Formula & Space group & Case & Method & Remark & Result \\
\hline
Ba$_{2}$ZrSnO$_{6}$ & P4/mmm, tetragonal & -1.2% biaxial strain in the (001) plane & DFT (PBEsol) & doubtful & hole eff. mass (directional harmonic avg.) 1.378 m_e \\
tetragonal perovskite strontium zirconate & - & -0.8% uniaxial strain along [001] & DFT (PBE) & doubtful & hole eff. mass (directional harmonic avg.) 2.463 m_e \\
ordered SrZr$_{0.5}$Ti$_{0.5}$O$_{3}$ & P4/mbm, tetragonal & - & PBE+U & doubtful & hole eff. mass (directional harmonic avg.) 0.796 m_e \\
Na6Cl5Br & Cmmm & -1.5% biaxial strain in the (010) plane & DFT (PBE) & doubtful & hole eff. mass (directional harmonic avg.) 1.329 m_e \\
B$_{2}$NP & Cmm2, orthorhombic & - & PBE+D3(BJ) & - & hole eff. mass (directional harmonic avg.) 0.466 m_e \\
InGa$_{3}$Al$_{2}$N$_{6}$ & Pm, monoclinic & - & LAK & doubtful & hole eff. mass (directional harmonic avg.) 0.639 m_e \\
LuTaO$_{4}$ (lutetium tantalate) & Pmn2$_{1}$, orthorhombic & on the lattice of ScTaO4 & DFT (r2SCAN) & doubtful & hole eff. mass (directional harmonic avg.) 2.582 m_e \\
CuGaW$_{2}$O$_{8}$ & P2, monoclinic & -1.5% biaxial strain in the (100) plane & DFT (PBEsol) & doubtful & hole eff. mass (directional harmonic avg.) 1.772 m_e \\
ordered Ga$_{1.5}$Al$_{0.5}$O$_{3}$ & Cm, monoclinic & - & PBEsol+D3 & - & hole eff. mass (directional harmonic avg.) 3.323 m_e \\
CaCdHg$_{6}$S$_{8}$ & P$\bar{4}$2m, tetragonal & at 8 GPa & DFT (PBE) & - & hole eff. mass (directional harmonic avg.) 0.198 m_e \\
ordered Sr$_{0.5}$Ca$_{0.5}$TiO$_{3}$ & P4/mmm, tetragonal & on the lattice of SrCaHf2O6 & DFT (PBEsol) & doubtful & hole eff. mass (directional harmonic avg.) 1.241 m_e \\
La$_{2}$ScAlO$_{6}$ & P$\bar{6}$m2, hexagonal & - & DFT (PBEsol) & - & hole eff. mass (directional harmonic avg.) 2.284 m_e \\
Rb$_{2}$ZrWCl$_{6}$ & P$\bar{3}$m1, trigonal & - & DFT (PBEsol) & - & hole eff. mass (directional harmonic avg.) 0.306 m_e \\
ScAl$_{2}$BN$_{4}$ & P3m1, trigonal & - & DFT (r2SCAN) & - & hole eff. mass (directional harmonic avg.) 1.094 m_e \\
Sr$_{3}$Sn$_{2}$O$_{7}$ & I4/mmm, tetragonal & - & r2SCAN+SOC & - & hole eff. mass (directional harmonic avg.) 1.346 m_e \\
Al$_{2}$O$_{3}$ (alumina) & R3m, rhombohedral & -3% biaxial strain in the (0001) plane & DFT (PBEsol) & - & hole eff. mass (directional harmonic avg.) 0.780 m_e; E$_{strain}$ 32.14 meV per atom; average of the two in-plane principal stresses (tension taken as positive) -19.78 GPa \\
YScAlInN$_{4}$ & Cm, monoclinic & -1.2% uniaxial strain along [001] & DFT (r2SCAN) & - & hole eff. mass (directional harmonic avg.) 0.671 m_e; E$_{strain}$ 0.797 meV per atom; axial stress under uniaxial loading (tensile positive) -1.579 GPa \\
Sr2SnMnO6 & P-3m1 & - & DFT (PBEsol) & not the ground state & hole eff. mass (directional harmonic avg.) 2.881 m_e; G$_{VRH}$ 28.79 GPa; Young's modulus E in the Hill approximation 76.16 GPa; c$_{11}$ 129.6 GPa; c$_{12}$ 38.89 GPa; c$_{13}$ 19.20 GPa \\
GeSn$_{2}$N$_{4}$ & P2$_{1}$/m, monoclinic & +1% uniaxial strain along [001] & DFT (PBEsol) & doubtful & hole eff. mass (directional harmonic avg.) 3.820 m_e \\
ordered Hf$_{0.5}$Zr$_{0.5}$O$_{2}$ & P2$_{1}$/m, monoclinic & - & DFT (PBE) & doubtful & hole eff. mass (directional harmonic avg.) 1.633 m_e \\
CdPbO2 & P4mm & at 3 GPa & DFT (PBE) & - & hole eff. mass (directional harmonic avg.) 0.421 m_e \\
Li$_{2}$ZrWO$_{6}$ & R3, rhombohedral & - & PW91 & - & hole eff. mass (directional harmonic avg.) 2.218 m_e \\
CdMnO$_{3}$ & I4/mcm, tetragonal & - & RPBE & - & hole eff. mass (directional harmonic avg.) 2.419 m_e; largest local magnetic moment (spin contribution) 2.557 μB \\
Li$_{6}$CdO$_{4}$ & P4$_{2}$/nmc, tetragonal & - & DFT (PBE) & - & hole eff. mass (directional harmonic avg.) 1.697 m_e; G$_{VRH}$ 31.83 GPa; Young's modulus E in the Hill approximation 84.14 GPa; c$_{11}$ 125.6 GPa; c$_{12}$ 69.25 GPa \\
ordered In$_{0.5}$Ga$_{0.5}$AlO$_{3}$ & Cm, monoclinic & - & PBE+D4 & - & hole eff. mass (directional harmonic avg.) 3.545 m_e \\
Na2TaNbO6 & Fm-3m & - & DFT (PBEsol) & doubtful & hole eff. mass (directional harmonic avg.) 1.602 m_e \\
Ge3Si3N8 & Pm & - & PBEsol+D3(BJ) & - & hole eff. mass (directional harmonic avg.) 1.166 m_e \\
YAlN$_{2}$ & I4$_{1}$/amd, tetragonal & - & DFT (LDA) & - & hole eff. mass (directional harmonic avg.) 0.450 m_e \\
ZrCoP & F-43m & - & DFT (PBE) & - & hole eff. mass (directional harmonic avg.) 1.230 m_e; G$_{VRH}$ 82.10 GPa; Young's modulus E in the Hill approximation 211.7 GPa; c$_{11}$ 290.8 GPa; c$_{12}$ 105.6 GPa \\
ZnCd$_{2}$WN$_{4}$ & Pc, monoclinic & +1.5% biaxial strain in the (001) plane, other dimensions held & DFT (PBEsol) & - & hole eff. mass (directional harmonic avg.) 1.253 m_e; E$_{strain}$ 5.643 meV per atom; average of the two in-plane principal stresses (tension taken as positive) 4.337 GPa \\
ordered CdSe$_{0.25}$Te$_{0.75}$ & P3m1, trigonal & +2% biaxial strain in the (0001) plane, other dimensions held & DFT (PBE) & doubtful: the gap is so narrow that the bands may be inverted & hole eff. mass (directional harmonic avg.) 0.107 m_e \\
Pb$_{3}$GeSSe$_{2}$Te & - & nanosheet, +1.5% uniaxial strain along a shortest lattice vector, other dimensions held & DFT (PBE) & - & hole eff. mass (directional harmonic avg.) 0.296 m_e; E$_{strain}$ 1.309 meV per atom; uniaxial membrane stress (negative in compression) 0.639 N/m \\